## cubic WMg3S6 (Fm-3m, #225)
revPBE results
density of states within about 0.2 eV of the Fermi level: 0.534 states/eV per atom

## tetragonal ZrHf4N5 (I4/mmm, #139), under biaxial strain of -1% in the (001) plane
r2SCAN results
density of states within about 0.2 eV of the Fermi level: 0.288 states/eV per atom
energy relative to the unstrained cell: 5.005 meV/atom
mean in-plane stress, positive in tension: -7.091 GPa